Simulation summary

TiScB₄ (P6/mmm); r2SCAN+rVV10; bulk modulus: 228 GPa
SnHgNa₂Se₄ (I4̄), wavelength: 470, thickness: 500, diameter: 20, bias: 1.2, gap: HSE06, bands: semilocal; HSE06, with r2SCAN's spin-orbit correction; calculated band gap in the photodiode: 1.90 eV
InBiO₄ (Cmmm); r2SCAN; density: 8.03 g/cm³; energy above competing phases: 27 meV/atom; cohesive energy: 3.97 eV/atom; states at Fermi level: 0.01 per eV per atom
Co₇Fe (Fm3̄m); r2SCAN, quasi-harmonic to first order; mean linear thermal expansion at 300 K by r2SCAN: 9.51 10⁻⁶/K; mean linear thermal expansion from 300 to 1000 K by r2SCAN: 10.2 10⁻⁶/K; mean Grüneisen parameter at 300 K by r2SCAN: 1.63; thermal pressure coefficient at 300 K by r2SCAN: 5.72 MPa/K